Computed values

cobalt germanide Co₂Ge₃ [C2/c, no. 15], (313̄) surface plane
functional: r²SCAN
surface energy: 1.27 J/m2

strontium mercury zirconium oxide Sr₁₆HgZr₇O₃₂ [P1̄, no. 2]
functional: r²SCAN0
calculated band gap: 1.94 eV

ScNb2Os4Al [P4/mmm]
functional: r²SCAN
volume: 15.5 Å³/atom

Ge2As2O7 [P-1]
functional: the study of doping limits (r²SCAN, against HSE06's band edges)
n-type doping limit below the conduction-band bottom: 1.69 eV